Simulation summary

DFT-PBEsol gives O₇ScSi₂Y (C2/m, no. 12) (ordered C2 structure with 67% unlike-atom pairs) (remark: doubtful: it includes the strain energy of another functional's geometry) an energy relative to the C2 order with 100% unlike pairs of 0.813 meV/atom.
WC predicts that LuScSi2O7 (C2/m) (C2 order with 67% unlike pairs) (remark: doubtful: it includes the strain energy of another functional's geometry) has an energy relative to the C2 order with 100% unlike pairs of 0.516 meV/atom.
PBE+D3(BJ) gives BiCs₂O₄Sb (C2, no. 5) (ordered C2 structure with 33% unlike-atom pairs) (remark: doubtful: it includes the strain energy of another functional's geometry) an energy relative to the C2 order with 100% unlike pairs of 0.726 meV/atom.
optB86b-vdW gives selenium monosulfide (SeS) (C2, no. 5) (ordered C2 structure with 33% unlike-atom pairs) (remark: doubtful: it includes the strain energy of another functional's geometry) an energy relative to the C2 order with 100% unlike pairs of -12.86 meV/atom.
AM05 predicts that GeO₈Si₂Zr (P1, no. 1) (remark: doubtful: it includes the strain energy of another functional's geometry) has an energy relative to the C2 order with 100% unlike pairs of -1.287 meV/atom.
SevenNet-0+D3(BJ) (machine-learned potential) gives MgZnAs2O7 (C2) (C2 order with 33% unlike pairs) (remark: doubtful: the cells may differ in a second way, such as a distortion that only some of them made, so their differences needn't come from the stated change) an energy relative to the C2 order with 100% unlike pairs of 1.202 meV/atom.
LAK gives BiNa₂O₄Sb (C2, no. 5) (ordered C2 structure with 67% unlike-atom pairs) (remark: doubtful: it includes the strain energy of another functional's geometry) an energy relative to the C2 order with 100% unlike pairs of 4.552 meV/atom.